{"compound": "Al7 Co1 Ni4 Pt2", "space_group": "Pm", "method": "r2SCAN meta-GGA", "theoretical bandgap [eV]": 0.00}
{"compound": "Co3 Fe2 Ni2", "system": "film with its surfaces parallel to the (100) planes, approximately 8 Å thick, indexed in the ordered unit cell, with Ru on the outermost Fe sites", "method": "HSE06 hybrid DFT", "theoretical bandgap [eV]": 0.00}
{"compound": "Ga3 Ni2 Rh1 Zr3", "space_group": "P-62m", "method": "HSE06 hybrid DFT", "theoretical bandgap [eV]": 0.00}
{"compound": "Fe3 Sn1", "system": "film with its surfaces parallel to the (10-10) planes, approximately 9 Å thick", "method": "HSE06 hybrid DFT", "theoretical bandgap [eV]": 0.00}
{"compound": "CaLaCuGa", "space_group": "F-43m", "system": "(110) surface, 12.8 Å film", "method": "HSE06 hybrid DFT", "theoretical bandgap [eV]": 0.00}
{"compound": "C2 Nb1 Ta2 W1", "space_group": "P3m1", "method": "HSE06 hybrid DFT", "theoretical bandgap [eV]": 0.00}
{"compound": "Hf5TaC6", "space_group": "C2/m", "method": "HSEsol", "theoretical bandgap [eV]": 0.00}
{"compound": "In1 Pt2 Sr2(100) surface", "space_group": "C2/c", "system": "d_slab = 19.9 Å", "method": "HSE06 hybrid DFT", "theoretical bandgap [eV]": 0.00}